Calculated properties

| Crystal | Symmetry | Functional | Result |
|---|---|---|---|
| SbAsTeSe2 | R3m | HSE06+D3 | cell volume per atom 25 A^3/atom |
| AgCo3CrS5 (silver cobalt chromium sulfide) | R3m | r2SCAN | cell volume per atom 18 A^3/atom |
| HP-LaPtSn | - | PBE | calculated band-gap energy 0.0 eV |
| Sr3Bi2Mn2O9 (strontium bismuth manganese oxide) | Imm2 | r2SCAN | density ρ 6.62 g cm⁻³; E_hull (compound itself excluded from the hull) 62 meV atom⁻¹; crystal binding energy relative to isolated atoms 4.88 eV/atom; DOS at E_F 0.09 per eV per atom |
| La-Ce-Ir compound LaCeIr4 | F-43m | r2SCAN | cell volume per atom 19 A^3/atom |
| Mn(NH3)2Cl2 | C2/m | r2SCAN+rVV10 | cell volume per atom 11 A^3/atom |
| Ta4SiSb2I2 | C2/m | r2SCAN+rVV10 | net magnetization 0.0 μB/atom |
| manganese selenite | Pnma | r2SCAN+U+rVV10 | calculated band-gap energy 3.6 eV |